Calculated properties

Calculations on tetragonal zinc carbodiimide [P4$_{2}$/mmc] with r²SCAN+rVV10 yield a ρ$_{calc}$ of 3.44 g cm⁻³ and a crystal binding energy relative to isolated atoms of 4.86 eV/atom.
Calculations on marcasite-type ruthenium diantimonide with r2SCAN yield a ρ$_{calc}$ of 8.87 g cm⁻³, an E$_{hull}$ (compound itself excluded from the hull) of -139 meV/atom and a crystal binding energy relative to isolated atoms of 4.08 eV/atom. In experiments on RuSb2 (Pnnm), the density is 9.063 g/cm³ (loellingite, 298 K).
Calculations on Cu$_{2}$FeO$_{5}$B ludwigite with r²SCAN+U yield a ρ$_{calc}$ of 5.13 g cm⁻³ and an E$_{hull}$ (compound itself excluded from the hull) of 35 meV/atom.
Calculations on orthorhombic PtFeKO$_{4}$ [Pmc2$_{1}$] with r²SCAN+U yield a ρ$_{calc}$ of 7.17 g cm⁻³ and an E$_{hull}$ (compound itself excluded from the hull) of 50 meV/atom.
Calculations on triclinic Zr$_{5}$YBaCs$_{11}$As$_{12}$ [P1] with r2SCAN yield a ρ$_{calc}$ of 4.07 g cm⁻³, an E$_{hull}$ (compound itself excluded from the hull) of 53 meV/atom and a crystal binding energy relative to isolated atoms of 3.46 eV/atom.
With r²SCAN+rVV10, we obtain for CuInSn2S4 [P21/c] (no spin) a ρ$_{calc}$ of 4.91 g cm⁻³ and a crystal binding energy relative to isolated atoms of 3.79 eV/atom.
Calculations on cubic ordered Hf$_{0.25}$Zr$_{0.75}$MnFe$_{4}$ [P$\bar{4}$3m] with r2SCAN yield a ρ$_{calc}$ of 7.90 g cm⁻³, an E$_{hull}$ (compound itself excluded from the hull) of 4 meV/atom, a crystal binding energy relative to isolated atoms of 4.74 eV/atom and a D(E$_{F}$) of 0.86 per eV per atom.
With r2SCAN, we obtain for cubic AlPdSi [F$\bar{4}$3m] a ρ$_{calc}$ of 5.53 g cm⁻³, an E$_{hull}$ (compound itself excluded from the hull) of 120 meV/atom, a crystal binding energy relative to isolated atoms of 4.62 eV/atom and a D(E$_{F}$) of 0.32 per eV per atom.
With r2SCAN, we obtain for hexagonal ordered TaGe$_{0.25}$Si$_{1.75}$ [P6$_{2}$22] a ρ$_{calc}$ of 9.41 g cm⁻³, an E$_{hull}$ (compound itself excluded from the hull) of 22 meV/atom, a crystal binding energy relative to isolated atoms of 6.12 eV/atom and a D(E$_{F}$) of 0.32 per eV per atom.
With r2SCAN, we obtain for orthorhombic AuCs$_{9}$O [Cmmm] a ρ$_{calc}$ of 2.58 g cm⁻³, an E$_{hull}$ (compound itself excluded from the hull) of 55 meV/atom, a crystal binding energy relative to isolated atoms of 1.47 eV/atom and a D(E$_{F}$) of 0.73 per eV per atom.
With r²SCAN+rVV10, we obtain for trigonal HfRbNOF$_{6}$ [P3m1] a ρ$_{calc}$ of 4.46 g cm⁻³, an E$_{hull}$ (compound itself excluded from the hull) of 42 meV/atom and a crystal binding energy relative to isolated atoms of 4.89 eV/atom.
Calculations on rhombohedral Bi$_{3}$SnLi [R$\bar{3}$m] with r²SCAN+rVV10 yield a ρ$_{calc}$ of 8.16 g cm⁻³, an E$_{hull}$ (compound itself excluded from the hull) of 57 meV/atom, a crystal binding energy relative to isolated atoms of 2.66 eV/atom and a D(E$_{F}$) of 0.069 per eV per atom.